Simulation summary

LaIrGe2, (001) film, about 9 Å thick, with Pt for the outermost Ir / BEEF-vdW / density of states within about 0.2 eV of the Fermi energy 0.486 states/eV per atom
AlC2Cr4In (P-6m2, No. 187), neutral Cr antisite on the In site (Cr_In), 32-atom cell / PBEsol+DMFT / maximum PM-phase persistent d-shell moment 3.703 μ_B / largest instantaneous d-shell magnetic moment 3.912 μ_B